Computed values

Compound  Case  Theory  Remark  Ni 2p3/2 binding energy shift relative to the substrate peak [eV]
clean (010)-oriented NiSi surface (Pnma convention, b shorter than a and c)  surface Ni atom (bonded to 4 Si, and to Cl of the adsorbate; 0.2 Å above the adsorbate-free surface's top heavy atom) beside reacted TaCl5 (split into Cl3Ta (on Ni and Si) and 2 × Cl (on Si)), surface coverage 0.89 nm⁻²  RPBE ΔSCF on r2SCAN+rVV10 geometries  its lab check passed, but had no case like this; the thin slab distorts; the surface is metastable, as it has a lower form; other products may be lower  -0.83